cleavage of the In–N bond by HBr in water for the In(OH)2(H2O)-NH2 cluster model of InN, 3 further explicit waters, etchant at 1 mol/L, its parts already together, a path on which the metal first binds the new group by LC-ωPBE-D3(BJ)/SMD//B3LYP-D4 (remark: this method missed its lab check; the change with temperature is unreliable; the metal has fewer neighbors than in many solids, so may react far more easily than its film; the metal may hold too few waters; ωB97M-V's barriers on metals are below measured ones) -> log10 of the Eyring rate per bond in s⁻¹ (80 °C, 1 mol/L of preassociated etchant) 5.6
one Zn atom adsorbed on bare β-Mo2N-type tetragonal W2N(001) by transition-state theory on rev-vdW-DF2 (remark: the same calculation in r2SCAN+rVV10 missed its lab check on barriers; a lower route may have been missed; the surface is metastable, as it has a lower form) -> rate per path of hopping in the second easiest direction (25 °C) 1.1 s⁻¹, rate per path of hopping in the second easiest direction (100 °C) 530 s⁻¹, rate per path of hopping in the second easiest direction (250 °C) 610000 s⁻¹, rate per path of hopping in the second easiest direction (400 °C) 3e+07 s⁻¹
Ni3Si (space group Pm-3m), Re migration by the interstitial mechanism by PBEsol on r2SCAN geometries (remark: not checked against measurements) -> migration barrier (within the (001) plane) 1.29 eV, migration barrier (in all three dimensions) 1.44 eV, solution energy at the highest saddle (against bulk Re) 6.41 eV
non-crystalline Ga-Zn oxide of metal composition Ga:Zn = 1:1, O atom (bonded to 1 Ga and 2 Zn; 3.11 Å from the defect) at interstitial H (charge -1; as a hydroxyl; nearest metals Zn at 2.4 Å, Ga at 2.5 Å, Ga at 2.6 Å, Zn at 2.6 Å and Ga at 2.9 Å) by DFT-r2SCAN (remark: such values missed their lab check; a learned potential made the glass; metals trap two of the electrons; the sign means little, as η is near 1) -> quadrupole coupling C_Q of ¹⁷O 4.23 MHz, field-gradient asymmetry η 0.94
magnesium aluminum oxide spinel (space group Fd-3m), Ca dopant on an Al site (Ca_Al), in the growth that favours it most, with chemical potentials relative to the elements of -5.35 eV for Ca and -6.77 eV for Al by r2SCAN with HSE06 band edges + a polaron self-interaction correction (remark: not converged with the cell's size; not checked against measurements) -> formation energy with Fermi level at valence band top (charge 0) 3.09 eV
interstitial H in amorphous In-Hf oxide (In:Hf = 5:1), 155-atom sample no. 2 by HISS (remark: a learned potential made the glass; the activation energy is too high, to judge by measurements on In-Ga-Zn oxides) -> long-range migration barrier from the deepest site (charge +1) 1.36 eV
Au(100) surface carrying 8.9 adsorbed fluorine atoms per nm², with no termination before adsorption, 1.34 nm² cell by r2SCAN+rVV10 (remark: a rebuilt layer, which a real surface needn't reach) -> number of broken back bonds in the cell 18
anatase TiO2 with 1 Pb for Ti and 2 interstitial H in 16 formula units, lowest arrangement found, stress-free, space group C2, the ideal anatase cell's axes a ≤ b by r2SCAN+rVV10 (remark: this method missed its lab check) -> soft-mode frequency along a 268 cm-1, soft-mode frequency along b 268 cm-1, soft-mode frequency along c 359 cm-1, soft-mode share of the ionic permittivity along a 0.10, soft-mode share of the ionic permittivity along b 0.10, soft-mode share of the ionic permittivity along c 0.14
non-crystalline Ga-Zn oxide of metal composition Ga:Zn = 1:2, Ga atom (neighbours O at 1.82, 1.85 and 1.89 Å; H at 1.55 Å; nearest metal Zn at 2.97 Å; 1.55 Å from the defect) at an O vacancy holding two H (charge 0; as two H on metals; the missing O was bonded to 2 Ga and 1 Zn; nearest metals Zn at 1.7 Å, Ga at 2.3 Å, Ga at 2.3 Å, Zn at 3.4 Å and Ga at 3.4 Å) by LAK on r2SCAN geometries (remark: such values missed their lab check; a learned potential made the glass) -> quadrupole coupling C_Q of ⁷¹Ga -18.1 MHz, field-gradient asymmetry η 0.67
amorphous Si2N2O surface with 1.7 NH2/nm², 3.4 OH/nm² and 3.4 NH/nm², etch step (*N)(*O)2Si(NH2) + HF(g) + NH3(g) → (*N)(*O)2SiF + NH3(g) + NH3(g) (HF replacing NH2, with NH3 as the proton's relay), at the Si that starts bonded to O at 1.63, O at 1.64, N at 1.71 and N at 1.72 Å, whose 1.71 Å bond breaks, 1.18 nm² cell by r2SCAN+rVV10 (remark: one patch of a glass that a learned potential made; one site of one small amorphous model; the surface is metastable, as it has a lower form) -> highest occupied level of the slab (before the step, relative to vacuum) -5.59 eV, lowest unoccupied level of the slab (before the step, relative to vacuum) -1.15 eV
bixbyite indium(III) oxide (space group Ia-3), Sn–C complex (Sn_In–C_O), in its lowest form at each charge by DFT-HSE06 (remark: the pair may not be bound; the supercell may bias an open shell's anisotropy; its two charges lie on unlike sites or axes; not checked against measurements) -> transition level above the valence band top at a hydrostatic volume change of -1.5% (+2/0) 2.319 eV, transition level above the valence band top at a hydrostatic volume change of +1.5% (+2/0) 2.346 eV, transition level above the valence band top at -2% biaxial strain in the (001) plane in the most favourable orientation (+2/0) 2.374 eV, transition level above the valence band top at +2% biaxial strain in the (001) plane in the most favourable orientation (+2/0) 2.391 eV, transition level above the valence band top at -1% strain under uniaxial stress along [110] in the most favourable orientation (+2/0) 2.362 eV, transition level above the valence band top at +1% strain under uniaxial stress along [110] in the most favourable orientation (+2/0) 2.365 eV
GaN(0001) with every outermost Ga singly capped (OH:H2O = 3:1), etch step *Ga + *OH + HF(g) + NH3(g) → *Ga-F + H2O(g) + NH3(g) (HF turning OH into H2O, with NH3 as the proton's relay), 1.05 nm² cell by ωB97M-V//r2SCAN+rVV10 (remark: not checked against measurements; a barrierless path may exist; a higher saddle may lie on the way; the polar slab has an unscreened field; the saddle covers only a later part of the step; the saddle covers only part of the step; the saddle may be that of another motion; the surface is metastable, as it has a lower form) -> reverse barrier (from an intermediate) 0.53 eV
Pd-segregated Cu(001)/TiN(001) coincidence interface, one solute atom per 0.83 nm², matched at 13:9 surface cells, rotated by 33.7°, TiN strained by 1.5% and 1.5% by RPBE (remark: not checked against measurements; an idealized interface, with no sites tried inside the TiN) -> segregation energy from a substitutional site in bulk Cu (negative if bound) (most stable site) -0.32 eV
pristine (001) facet of C54-type TiSi2, O atom (bonded to 2 Si and Ti of the surface) of reacted SO2 (split into 2 × O (on Si and Ti) and S (on Si and Ti)), coverage 0.64 per nm² by RPBE ΔSCF on r2SCAN+rVV10 geometries (remark: its lab check passed, but had no case like this; the thin slab distorts; the surface is metastable, as it has a lower form; other products may be lower) -> core-level O 1s binding energy (from the Fermi level, calibrated to one measured line) 531.26 eV
HfSi2 (hafnium disilicide) (space group Cmcm), substrate-free layer, 1.89 nm thick, parallel to the (110) plane, 32 atomic layers, both faces Si-terminated and cut 0.38 Å above the next Si layer, 300 K, current along [1-10] by PBEsol + non-self-consistent spin-orbit coupling on rescaled r2SCAN geometries (remark: not checked against measurements) -> ballistic conductance per width 3.89 G₀/nm, ballistic conductance per cross-sectional area 0.160 ×10¹⁵ S/m², ratio to the bulk's ballistic conductance per area 0.632, ratio to the bulk's conductivity (at the same constant relaxation time) 0.352
crystalline SiGe (F-43m) containing 6.25 Zn_Ge impurities per hundred Ge sites (1.5×10²¹ cm⁻³), ordered alloy, periodic array of neutral dopants, at the undoped r2SCAN lattice, no spin-orbit coupling by TASK on r2SCAN geometries (remark: not checked against measurements) -> Fermi level below the valence band edge (undoped host with as many holes in rigid bands) 0.744 eV, density of states at the Fermi level (undoped host with as many holes in rigid bands) 7e+21 per eV per cm³
CH3CH2O(ads) on Ir(111) with an initial EtCp coverage of 1.9 per nm², 1.61 nm² cell by optB88-vdW//rev-vdW-DF2 (remark: the same calculation in rev-vdW-DF2 missed its lab check on clean surfaces; the clean surface's cell may differ in width) -> change in adsorption energy from the clean surface (positive if weaker) -0.01 eV
gaseous MgC4H10O in the saturated vapor over solid Mg4(OiPr)4(Me)4, molecular crystal, space group P2/c, 2 formula units per primitive cell by PBE0-D4//rev-vdW-DF2 (remark: the same calculation in rev-vdW-DF2 missed its lab check on differences between like compounds; melting and decomposition are ignored; this method overstates metal-organics' vapor pressures, on average over tenfold) -> mole fraction (at the temperature where the vapor pressure is 1 Torr) 2.3e-17
aqueous [SiO2(C9H6NO)(OH)]²⁻, tetrahedral, singlet, ligand bound by 1 phenolic O; ligand, in any protonation state: 8-hydroxyquinolinate by ωB97M-V/SMD//B3LYP-D4 with no outer waters -> intrinsic atomic orbital charge on Si 1.77 e, intrinsic atomic orbital charge on the 8-hydroxyquinolinate ligand -0.64 e, mean intrinsic atomic orbital charge per oxo ligand -1.28 e, intrinsic atomic orbital charge on the hydroxide ligand -0.57 e, intrinsic atomic orbital charge on the most positive H 0.395 e
Ta2C (space group P-3m1), Cd migration by the vacancy mechanism, on Ta's site, paired with a vacancy of Ta by optB86b-vdW on r2SCAN geometries (remark: not checked against measurements) -> solute-vacancy binding energy (positive if they attract) 1.13 eV
clean InN(10-10) surface, reaction GaH(g) → GaH* (adsorption of a growth species), 1.61 nm² cell by rev-vdW-DF2//r2SCAN+rVV10 (remark: not checked against measurements) -> adsorption energy (negative if bound) -2.62 eV
amorphous InGaZnO4 with a surface OH density of 6.9 nm⁻², band of the wag of CH2 bonded to C and Zn (mixed with the rock of CH3 bonded to C; one mode per cell) at the reacting site before the step O-H* + O-ZnEt* → (O)2Zn* + C2H6 (earlier: ZnEt2 binds at O-H and loses Et as C2H6), 1.2 nm² cell by DFT-PBEsol (remark: such values missed their lab check in r2SCAN+rVV10; one small patch, and a learned potential made the glass) -> harmonic wavenumber 1142 cm-1
short-circuited TiN(111)/Pca2_1-Hf0.5Zr0.5O2(001)/TiN(111) heterostructure with each electrode terminated by its Ti plane, 8 cation planes thick, ordered alloy, rock-salt TiN strained to fit the film, abrupt single-domain model, polarization counted from cubic fluorite, with Ta in place of the metal of the electrode's first plane at its top interface, polarized away from the top interface, at the interface that the polarization points toward by r2SCAN+rVV10 (remark: not checked against measurements; the film became distorted at an interface; the film reconstructed here) -> areal density of contacts from the film's O to the electrode's Ti 22.7 per nm², shortest length of contacts from the film's O to the electrode's Ti 2.08 Å, mean length of contacts from the film's O to the electrode's Ti 2.18 Å, areal density of contacts from the film's Hf to the electrode's Ti 11.4 per nm², shortest length of contacts from the film's Hf to the electrode's Ti 2.87 Å, mean length of contacts from the film's Hf to the electrode's Ti 3.19 Å
distorted, bare (100) slab of cubic TaN, S atom (bonded to 2 H, and to Ta of the surface) of intact adsorbed H2S, coverage 0.65 per nm² by RPBE ΔSCF on r2SCAN+rVV10 geometries (remark: its lab check passed, but had no case like this; the thin slab distorts; the surface is metastable, as it has a lower form; the slab is probably too thin, so it may be 0.4 eV off; at best metastable, as a reacted form is lower) -> core-level S 2p3/2 binding energy (from the Fermi level, calibrated to one measured line) 164.39 eV